Simulation summary

CrMnCo4GaSn (space group P4/mmm), (100) surface by DFT-r2SCAN => surface energy 1.95 J/m2
ThPb2S4(001) slab (space group I-42d) by DFT-r2SCAN => surface energy 0.40 J/m2
MoCrNi2O8(101) slab (space group Amm2) by DFT-r2SCAN => surface energy 0.59 J/m2
V8Ti2O15(001) slab (space group C2/c) by DFT-r2SCAN => surface energy 1.87 J/m2
Al4BaSe7(012) slab (space group Pc) by DFT-r2SCAN => surface energy 0.43 J/m2
Pt9AuAs2Se6 (space group P1), (10-2) surface by DFT-PBEsol => surface energy 0.86 J/m2
IrGaTeO6(210) slab (space group P42nm) by DFT-r2SCAN => surface energy 1.32 J/m2
Ta4C3(10-11) slab (space group R3m) by DFT-r2SCAN => surface energy 2.70 J/m2
AgCu2PSe4 (space group I-42m), (101) surface by DFT-r2SCAN => surface energy 0.31 J/m2
Nb4TiHfO8N4(31-1) slab (space group Pc) by DFT-r2SCAN => surface energy 1.30 J/m2
Ga8Sr4Ge15(11-23) slab (space group R3) by r2SCAN+rVV10 (remark: may be polar) => surface energy 0.95 J/m2
SnAl2Zn2As4Se(103) slab (space group I-4m2) by DFT-r2SCAN (remark: may be polar) => surface energy 0.66 J/m2